Calculated properties

LuOF in R-3m, (0001) surface, 6.2 Å film | LDA | γ_surf: 1.28 J m-2
L11 NiCu in R-3m, (11-20) surface, 4.9 Å film | EAM (force field) | γ_surf: 1.86 J m-2
NbTa₂Te₆ (010) in C2/m, film 5.4 angstroms in thickness | PBEsol | γ_surf: 0.68 J m-2
ordered Ta₀.₅Nb₀.₅C (110) in P4/mmm, film 6.7 angstroms in thickness | PET-OMAD-S (machine-learned potential) | γ_surf: 1.59 J m-2
InScYN₃ (110) in I4mm, film 7.1 angstroms in thickness | PBE | γ_surf: 0.84 J m-2
dhcp aluminium (0001), film 16.4 angstroms in thickness | WC (remark: doubtful: it includes the strain energy of another functional's geometry) | γ_surf: 0.96 J m-2; vs lab value: Al (Fm-3m): mean surface energy = 0.98 J/m² (solid-vapor surface)
β-FeB in Pnma, (001) surface, 6.0 Å film | SevenNet-0 (machine-learned potential) | γ_surf: 2.58 J m-2
B2 NiAl in Pm-3m, (110) surface, 6.1 Å film | PBEsol | γ_surf: 1.82 J m-2
gold (100) in I4/mmm, film 5.1 angstroms in thickness | PBE (remark: doubtful: it includes the strain energy of another functional's geometry) | γ_surf: 0.94 J m-2; vs lab value: Au (Fm-3m): mean surface energy = 1.4 J/m² (solid-vapor)
magnesium dicarbide (001) in I4/mmm, film 8.4 angstroms in thickness | PBEsol (remark: doubtful: it includes the strain energy of another functional's geometry) | γ_surf: 1.21 J m-2
GaInLi₃ (11-20) in R3m, film 4.6 angstroms in thickness | RPBE | γ_surf: 0.58 J m-2
SiAl₂ (10-10) in P-3m1, film 17.2 angstroms in thickness | PBE | γ_surf: 0.81 J m-2